At the r2SCAN level, Ti2MnPdSb2 (R3m, #160) shows a quadrupole coupling size (Pd) of 34.8 MHz and a highest NQR line (Pd) of 10.4 MHz.

According to HSE06, CdIrTeO6 (P-31c, #163) has a sizes of the largest moments within atomic spheres (Ir) of 0.49 μB and a sizes of the largest moments within atomic spheres (O) of 0.12 μB.

At the r2SCAN level, Mn3Bi2Se2 (C2/m) shows a net magnetic moment of 1.58 μB/atom.

In experiments on CuSbS2 (phase not stated), the band gap is 1.55 eV (300 K, indirect, optical absorption). At the HSE06 level, CuSbS2 (P-1, #2) shows a calculated band gap of 1.20 eV.